Simulation summary

an adatom of Co on free-standing monolayer h-BN
functional: rev-vdW-DF2
remark: such values missed their lab check
(+/0) donor level above the valence band: 1.00 eV
CTL (+1/0) w.r.t. vacuum: -4.97 eV
(0/-) acceptor level above the valence band: 3.85 eV
CTL (0/-1) w.r.t. vacuum: -2.12 eV

amorphous Ga-Zn-O with Ga:Zn = 1:1, O atom (bonded to 1 Ga and 3 Zn; 3.14 Å from the defect) at an O vacancy (charge 0; the missing O was bonded to 3 Ga; nearest metals Ga at 1.5 Å, Ga at 1.7 Å, Ga at 2.7 Å, Zn at 3.1 Å and Zn at 3.2 Å)
functional: LAK on r2SCAN geometries
remark: such values missed their lab check; a learned potential made the glass
¹⁷O C_Q: 2.11 MHz

gas-phase dissociation NbF5(PH3)⁺ (in loosely held pieces) → NbF4(PH3)⁺ + F
functional: ωB97M-V//ωB97X-D3(BJ)
remark: not checked against measurements; DFT may falsely share the charge between the ion's pieces
ΔE_diss(0 K): 2.92 eV

the Σ85 (760)[001] symmetric tilt grain boundary in fcc Ir
functional: RPBE
remark: not checked against measurements; a lower structure may exist; the work of separation may be too high; may not be converged; may depend on the cell's size
W_sep: 4.24 J/m^2